| Crystal | Symmetry | System | Method | Remark | Result |
|---|---|---|---|---|---|
| tetragonal SrTiO3(001) (clean, SrO-terminated) | - | etch step CH3F(g) → CH3 (on 1 O) + F (on 2 Sr) (CH3F breaking its C-F bond), 1.21 nm² supercell | r²SCAN+rVV10 | - | ZPE correction to Ea (from the adsorbed state) -0.07 eV; ZPVE correction to the saddle-point energy relative to isolated reactants -0.03 eV; ZPVE correction to the adsorption energy before reaction 0.04 eV; change in zero-point energy from the separated reactants to the product 0.02 eV |
| CHC(O)CHCO* on Co(0001) | - | - | rev-vdW-DF2 | this method missed its lab check | reaction energy to form it from the gases CH4, H2O and H2 5.51 eV |
| splitting of chemisorbed AlHF2 into adsorbed AlHF and a fluorine adatom on Al-terminated Al3Ti(110) | - | - | rev-vdW-DF2 | - | breaking Al-F bond distance at the TS 3.08 angstrom; imaginary frequency of the transition state (magnitude, rigid slab) 124 cm-1; net Bader charge of the adsorbate at the transition state -1.48 e; zero-point energy correction to the forward activation energy -0.03 eV |
| hydroxyl-covered β-Ga2O3(010) (terminal OH: 5.8/nm², bridging OH: 5.8/nm²) after an uptake of 0.7 HCl/nm² | - | 1.37 nm² supercell | HSE06//r²SCAN+rVV10 | - | shift of the vacuum level from the unmodified surface, relative to the potential deep in the slab 0.29 eV |
| amorphous In-Ga-Zn-O (In:Ga:Zn = 3:1:1) | - | O atom (bonded to 2 In, 1 Ga and 1 Zn at 1.90 to 2.35 Å), quenched, defect-free, sample ID 2 | LAK on r²SCAN geometries | such values missed their lab check; a learned potential made the glass | ¹⁷O NMR quadrupolar coupling parameter C_Q 2.37 MHz |
| clean W(110) vs. a-Si3N4 bearing 4.3 NH2/nm² and 4.3 NH/nm² | - | initial uptake of tetrakis(dimethylamido)hafnium after the inhibitor 3-hexyne (100 Pa; a layer with a one-molecule gap in each cell wherever it stays), precursor partial pressure 10 Pa | transition-state theory on optB88-vdW//r²SCAN+rVV10 (no better than guessing on published processes) | r2SCAN+rVV10 missed its lab check on sticking probabilities; first steps on ideal surfaces, not a film's selectivity; one patch of a glass that a learned potential made; the slab has a lower form; this approach missed its lab check on selectivity; uptake on W(110) is rough | log10(R_W(110)/R_Si3N4) for uptake at 150 °C -7.5; log10(R_W(110)/R_Si3N4) for uptake at 250 °C -6.4; log10(R_W(110)/R_Si3N4) for uptake at 350 °C -5.4 |
| polar Pca2₁ phase of Hf0.5Zr0.5O2 with 6.25 cat.% Ti | - | ε = -1% (biaxial), (111) film, Hf15Zr15Ti2O64 SQS supercell, uniform P reversal, spacer and polar layers trading places | DFT-LDA | not checked against measurements | energy of the polarization-reversed state with respect to the starting state, for a fixed dopant arrangement -0.2 meV per formula unit; spontaneous polarization Ps (half the switched charge along c) 59.6 μC/cm² |
| gas-phase ligand exchange Cu(Me-amd) + AlH3 → CuH + AlH2(Me-amd) | - | Me-amd: N,N'-dimethylacetamidinate | ωB97M-V//ωB97X-D3(BJ) | not checked against measurements | 298 K reaction enthalpy -151.7 kJ/mol; reaction Gibbs energy ΔrG at 100 °C and 1 bar -148.2 kJ/mol; reaction Gibbs energy ΔrG at 200 °C and 1 bar -147.0 kJ/mol; reaction Gibbs energy ΔrG at 300 °C and 1 bar -145.9 kJ/mol; reaction Gibbs energy ΔrG at 400 °C and 1 bar -144.8 kJ/mol |
| splitting of chemisorbed SiH3OH into adsorbed SiH2OH and a hydrogen adatom on Si-terminated Mo5Si3(110) | - | - | rev-vdW-DF2 | this method missed its lab check; only an estimate, as no saddle converged | barrier height from the adsorbed reactant to the transition state 0.32 eV; transition-state energy referenced to the vapor-phase reactant -1.05 eV |
| F-atom loss on electron ionization of gaseous HfF(OH)2 (products: Hf(OH)2⁺ + F + 2 e⁻) | - | - | PBE0-D3(BJ)//ωB97X-D3(BJ) | not checked against measurements | thermodynamic energy threshold E_thr at 0 K 13.09 eV |
| rutile tin dioxide | P4_2/mnm | Ga atom occupying a Sn lattice site, in the q = -1 charge state | DFT (PBEsol) | - | gallium–oxygen distance for the 6 closest oxygen neighbors 2.02 angstrom; Ga–O stretching force constant for the 6 nearest O neighbors 2.4 eV/Å² |
| amorphous In-Ga-Zn-O (In:Ga:Zn = 1:1:2) | - | O atom (bonded to 1 In, 1 Ga and 2 Zn at 1.93 to 2.15 Å), quenched, defect-free, sample ID 6 | r2SCAN meta-GGA | such values missed their lab check; a learned potential made the glass | ¹⁷O NMR quadrupolar coupling parameter C_Q -2.47 MHz; asymmetry parameter of the nuclear quadrupole interaction 0.40 |
| amorphous In-Zn mixed oxide with a molar In-to-Zn ratio of 5:1 | - | Zn atom (neighbours O at 1.97, 1.97 and 2.03 Å; H at 1.65 Å; nearest metal In at 2.93 Å; 1.65 Å from the defect) at interstitial H (charge -1; as H on metal; nearest metals Zn at 1.6 Å, In at 1.9 Å, In at 2.9 Å, Zn at 3.1 Å and In at 3.5 Å) | HSE06 on r²SCAN geometries | such values missed their lab check; a learned potential made the glass; usually not the lowest form at this charge | ⁶⁷Zn NQCC (C_Q) 15.2 MHz; asymmetry parameter of the nuclear quadrupole interaction 0.60 |
| Cl-covered AlN(10-10) at a coverage of 6.5 Cl atoms/nm², starting from the clean surface | - | 0.93 nm² supercell | r²SCAN+rVV10 | a rebuilt layer, which a real surface needn't reach | back-bond scission count per cell 6 |
| C | Fd-3m | F on C's site, net spin 1 μB at charge +2 and 0 μB at charge +1 | DD-r²SCAN | may be a broken-symmetry spin state; such values missed their lab check | vertical optical emission energy, conduction band to defect, charge +2 before capture 5.17 eV; vertical optical ionization energy, electron to the conduction band, initial charge state +1 5.56 eV; E_opt (vertical), hole photoionization to the valence band from charge +2 0.41 eV |
| amorphous In2O3 | - | O atom (bonded to 4 In; 2.75 Å from the defect) at an O vacancy (charge +2; the missing O was bonded to 4 In; nearest metals In at 2.5 Å, In at 2.6 Å, In at 2.6 Å, In at 2.8 Å and In at 3.3 Å) | HSE06 on r²SCAN geometries | such values missed their lab check; a learned potential made the glass | ¹⁷O NMR quadrupolar coupling parameter C_Q 3.68 MHz |
| amorphous In-Ga mixed oxide with a molar In-to-Ga ratio of 1:1 | - | Ga atom (bonded to 5 O at 1.86 to 2.00 Å), quenched, defect-free, sample ID 2 | LAK on r²SCAN geometries | such values missed their lab check; a learned potential made the glass | C_Q(⁷¹Ga) 19.4 MHz |
| extra Bi atom in amorphous fluorosilicate glass (SiOF) with 7% F | - | q = +3 e, Fermi level in mid-gap, arithmetic mean over the global-minimum sites of the cells | HSE06 on r²SCAN geometries | not checked against measurements; the glass is a bond-switching model | E_sol vs. isolated Bi atom 4.75 eV |
| O vacancy near the amorphous HfO2/amorphous In3GaZn2O8 interface | - | 0.5 Å into the amorphous In3GaZn2O8 from interface 1, total charge +1, reaction: H in the O vacancy → the vacancy + H on a nearby anion | r2SCAN meta-GGA | one path at one site in one model; the products have a lower arrangement; only H's modes are counted; not checked against measurements | ΔZPE of the forward barrier for H -0.065 eV; ΔZPE of the forward barrier for D -0.046 eV; ZPE correction to the reverse activation energy (H) -0.165 eV; ΔE_ZPE,rev (D) -0.117 eV; ZPE correction to the reaction energy (H) 0.101 eV; ΔE_ZPE (reaction, D) 0.071 eV |
| pristine Pt(111) | - | HfCl4 adsorbed on a full inhibitor layer of acetylacetone (enol) (bound by Hacac → C5H7O2* + ½ H2; 2.4 per nm²), supercell area 1.67 nm², p_gas = 10 Pa | transition-state theory on rev-vdW-DF2//r²SCAN+rVV10 | not checked against measurements; with estimated vibrations | log10 of the equilibrium fractional coverage by the intact molecule at 250 °C, ignoring reactions -5.8 |
| isolated Be⁰–In⁰ atom pair | - | lowest-lying state found, central collision (b = 0), energy in the centre-of-mass frame | scalar-relativistic MP2 | not checked against measurements | internuclear separation at closest approach for E = 1000 eV 0.3658 angstrom; internuclear separation at closest approach for E = 3000 eV 0.228 angstrom |
| tetragonal barium titanate | - | Zn interstitial | DD-RSH-CAM | the perfect host is probably unstable at 0 K; a lower state may be missing; this method missed its lab check on levels | emission FWHM at 300 K for hole capture in charge state +1 0.73 eV |
| fluorine interstitial in low-density a-InGaZnO4 with a density of 5.53 g cm⁻³ | - | fluoride site at q = -1, bond lengths F–Zn 2.02 Å and F–In 2.31 Å, EF at the CBM, referenced to ½F2 | HSE06 hybrid DFT | a learned potential made the glass; not checked against measurements; one site in one model | defect formation energy E^f[X^q] for q = -1 -3.87 eV |
| anatase (titanium dioxide) | - | Co interstitial migration, path: the lowest for long-range travel, charge +3 | r2SCAN meta-GGA | a rival form or path lies close; the supercell may bias an open shell's anisotropy; not checked against measurements | ΔP_min, lowest principal value of the transition-state elastic dipole tensor less the orientational average of the ground-state one (P > 0 for expansion) -1.5 eV; intermediate principal component of the activation elastic dipole, saddle point minus orientation-averaged ground state (positive if it expands the crystal) 1.7 eV; maximum eigenvalue of the elastic dipole difference P_saddle − ⟨Pgs⟩, with ⟨ ⟩ the average over orientations (positive = expansive) 4.8 eV |